{"compound": "Pb4GeTe5", "space_group": "I4", "system": "(110)-oriented surface, 7.1 Å slab", "method": "r²SCAN", "surface energy [J/m²]": 0.27}
{"compound": "BaSrAu2Sn", "space_group": "C2", "method": "r2SCAN+rVV10", "calculated band gap [eV]": 0.00}
{"compound": "Si-III", "system": "Mo at a substitutional site, 1-in-64 replacement", "method": "r2SCAN+rVV10", "remark": "doubtful: the moment doesn't fit the electron count, so bands are partly filled on this k-mesh", "net spin moment of the cell [μB]": 1.787, "largest spin moment on one atom [μB]": 1.251}
{"compound": "BaZnSi", "space_group": "P63/mmc", "method": "r2SCAN+D3(BJ)-ATM", "density of states within about 0.2 eV of the Fermi level [states/eV per atom]": 0.235}
{"compound": "RbH2SeI", "space_group": "Pmma", "system": "K substituting for Rb, 1 in 8", "method": "HSE06", "lattice constant a [Å]": 10.19, "lattice constant b [Å]": 5.181, "mean distance from the doped site to its 10 nearest neighbours [Å]": 3.811}
{"compound": "V2NbMoTe8", "space_group": "Pmm2", "method": "r2SCAN+rVV10", "remark": "doubtful: the cells may be in different spin or electronic states, so their differences needn't come from the stated change", "spin polarisation near the Fermi level [%]": 9.88}
{"compound": "ordered AlP0.5As0.5", "space_group": "Pca21", "system": "(100)-oriented surface, 13.6 Å slab", "method": "PBEsol", "ionization potential [eV]": 5.47}
{"compound": "Sr3TaN3", "space_group": "Cmcm", "method": "r²SCAN", "remark": "doubtful", "hole mass (harmonic mean over directions) [m_e]": 1.373}
{"compound": "Mn4GaAl3", "space_group": "Pmmm", "system": "neutral Al-on-Mn antisite (next to 6 Al, 2 Ga and 4 Mn), 32-atom cell, from the pure elements", "method": "HSE06", "remark": "doubtful: it includes the strain energy of another functional's geometry", "defect formation energy [eV]": 0.08}
{"compound": "AuInSb", "space_group": "F-43m", "system": "neutral Sb vacancy defect, 48 atoms per supercell", "method": "r²SCAN", "mean outward shift of the defect site's first shell of neighbours [Å]": 0.145, "largest shift of a host atom [Å]": 0.347}
{"compound": "Mg2Au9", "space_group": "C2/m", "system": "(001)-oriented surface, 18.7 Å slab", "method": "PBEsol", "calculated band gap [eV]": 0.00}
{"compound": "PdF5", "space_group": "C2/c", "method": "r2SCAN+D3(BJ)", "density of states within about 0.4 eV of the Fermi level [states/eV per atom]": 0.870}
{"compound": "Ca6Mg2N", "space_group": "Fm-3m", "system": "(111)-oriented surface, 11.8 Å slab", "method": "HSEsol", "work function [eV]": 3.40}
{"compound": "ordered Ga0.75Al0.25As", "space_group": "P3m1", "system": "neutral Al antisite on the Ga site (site 3 of 6), 48-atom simulation cell, with respect to the elemental phases", "method": "r²SCAN", "defect formation energy [eV]": -0.36}
{"compound": "In3Ga3PAs5", "space_group": "R3", "method": "r²SCAN", "energy of formation [eV per atom]": -0.38}
{"compound": "Rb2AgCl7", "space_group": "C2/m", "system": "(100) surface, 10.0 Å film", "method": "MGGAC", "electron affinity [eV]": 5.43}
{"compound": "Ga8TeSe7", "space_group": "P1", "system": "P substituting for Se (site 3 of 7), 1 in 14", "method": "HSE06+D3(BJ)", "calculated widest gap near the Fermi level [eV]": 1.093, "calculated gap between filled and empty levels [eV]": 0.000}
{"compound": "β-PtO2", "system": "(110)-oriented surface, 9.5 Å slab", "method": "r²SCAN", "mean distance to the nearest neighbour [Å]": 1.996, "distance between the film's outermost nuclei [Å]": 8.891, "shortest distance between two atoms [Å]": 1.986}
{"compound": "ordered TiS0.5Te1.5", "space_group": "Pm", "method": "r2SCAN+D3(BJ)", "density of states within about 0.2 eV of the Fermi level [states/eV per atom]": 0.326}
{"compound": "YbGa2Al2", "space_group": "I4/mmm", "system": "(100)-oriented surface, 6.2 Å slab", "method": "PBEsol", "surface energy [J/m²]": 1.10}
{"compound": "NiAl2", "space_group": "I4/mmm", "system": "In replacing Al (10-fold site), 1-in-20 replacement", "method": "LDA", "density of states within about 0.4 eV of the Fermi level [states/eV per atom]": 0.386}
{"compound": "Sc2InN3", "space_group": "Pmmn", "system": "(010)-oriented surface, 4.5 Å slab", "method": "PBEsol", "surface energy [J/m²]": 1.12}
{"compound": "V4Co4SiGe3", "space_group": "P-43m", "method": "WC", "remark": "doubtful: it includes the strain energy of another functional's geometry", "energy of mixing from VCoSi and VCoGe in the F-43m structure [meV/atom]": 0.434}
{"compound": "Ba3MgY3Se8", "space_group": "R-3m", "method": "r²SCAN", "lattice constant a [Å]": 8.384, "lattice constant c [Å]": 22.40}